Calculations on a Mo atom (in C6H18MoN3; bonded to 3 N, and to 3 O of the surface) of reacted Mo(NMe2)4 (split into C6H18MoN3 (on O) and C2H6N (on Si)) on dehydrated amorphous SiO2 surface exposing strained silicon atoms and bearing 1.4 free OH groups per square nanometer (adsorbed at an areal density of 0.69/nm²) with r2SCAN+rVV10 (remark: one small patch, and a learned potential made the glass; the surface is metastable, as it has a lower form; other products may be lower) yield a shortest bond length Mo-N of 1.93 Å, a longest bond length Mo-N of 1.97 Å, a shortest bond length Mo-O (to the surface) of 2.15 Å, a longest bond length Mo-O (to the surface) of 2.52 Å and a height above the adsorbate-free surface's top heavy atom of 0.9 Å.
With DFT (r2SCAN), we obtain for S replacing O (S_O) in monoclinic InGaZnO4 (space group P2/m, no. 10) (ordered-cation cell, O site, neighbours 1 Ga + 3 In, d_avg = 2.15 Å, M = 1 μB (q = +5), M = 0 μB (q = +4), metastable at q = +4) (remark: it has rearranged away from the named sites; one charge is never the lowest (negative U); an unsure charge correction; one charge would lose its carrier to a band; from an extrapolated curve; such values missed their lab check) a relaxation energy (charge +5, from the geometry of charge +4) of 0.97 eV and a Huang Rhys factor (charge +5, from the geometry of charge +4) of 28.